Computed values

When Cd2Mn3O8 [C2/m] (+3% biaxial strain in the (010) plane, other dimensions held) is calculated with PBEsol+U, the net magnetization is 0.7 μB per atom.
We ran LDA on MnGeO2 [C2/m] and found that its net magnetization is 1.2 μB per atom.
When MnLiAsO$_{4}$ [I-4] (+1.6% [001] uniaxial strain) is calculated with PBE+U, the net magnetization is 0.7 μB per atom.
When MgGdCu5 [Pnma] is calculated with PBE+U, the net magnetization is 0.0 μB per atom.
When ferrite (Fe) is calculated with LDA, the net magnetization is 2.1 μB per atom. In experiments on Fe (Im-3m), the saturation moment per atom is 2.216 μB (α, bcc).
We ran PBE on NiPt$_{2}$Co [Pmmm] and found that its net magnetization is 0.8 μB per atom.
When goethite (HFeO2) [Pnma] (+1% biaxial strain in the (010) plane) is calculated with PBEsol+U, the net magnetization is 0.0 μB per atom.
When MnSrB$_{3}$O$_{7}$ [Cmme] is calculated with r²SCAN, the net magnetization is 0.3 μB per atom.